## NaLi2LaP2 (#164), (11-20) surface, 8.6 Å film
HSE12 results
computed VBM–CBM gap: 1.92 eV

## CaGa4 (#2), neutral Ga vacancy (site 2 of 2), 25-atom cell
MS-PBEl results
N(E) within ~0.4 eV of E_F: 0.311 states/eV per atom

## In2PAs (Pmn21), (110) surface, 8.2 Å film
PBEsol results
VBM depth below vacuum: 4.89 eV

## NbS2, sheet
PBEsol results
N(E) within ~0.4 eV of E_F: 0.497 states/eV per atom

## Cu2HgSnSTe3 (Cm), Cd substituting for Hg, 1 in 4
PBEsol results
substitution energy: -0.50 eV

## EuIn4, (110) film, about 9 Å thick, with Sn for the outermost In
HISS results
computed VBM–CBM gap: 0.00 eV

## La2Pd2Cu (#71), (1 0 0) surface, 4.5 Å film
HISS+SOC results
remark: doubtful: it includes the strain energy of another functional's geometry
surface energy σ: 0.97 J m⁻²

## Sc2Ni6B (#225)
PET-OMat-S (machine-learned potential) results
lowest q = 0 optical phonon frequency ν_opt (minus sign if imaginary): 110.9 cm⁻¹

## In3Ga2Al3As8 (#16), neutral As vacancy (next to 2 Al, 1 Ga and 1 In), 32-atom cell, from the pure elements
MACE-MPA-0+D3(BJ) (machine-learned potential) results
E_f: 2.62 eV

## Hf4Zr2MnZn5 (#8)
PBEsol results
N(E) within ~0.4 eV of E_F: 0.518 states/eV per atom
mixing energy relative to Zr6MnZn5 and Hf6MnZn5 in the Immm structure: 1.472 meV atom⁻¹

## Li2Ba2PSb (#187), (11-20) surface, 7.0 Å film
PET-OMat-S (machine-learned potential) results
surface energy σ: 0.59 J m⁻²

## MnFe2Pt (I4/mmm), (100) surface, 5.4 Å film
r²SCAN results
remark: not the ground state
N(E) within ~0.2 eV of E_F: 0.806 states/eV per atom
spin polarization around the Fermi energy: -55.60 %
largest atomic spin magnetic moment: 4.091 μ_B